Simulation summary

compound, space group, theory, electron DOS mass m_de [m₀], effective DOS N_c (T = 300 K) [cm^-3], ΔE to next CB [eV], hole eff. mass [m₀], valence-band density-of-states effective mass [m₀], N_V (300 K) [cm^-3]
orthorhombic Br2INa3, Immm, r2SCAN+rVV10, 0.31, 4.4e+18, 2.17, 1.3, 4.0, 2e+20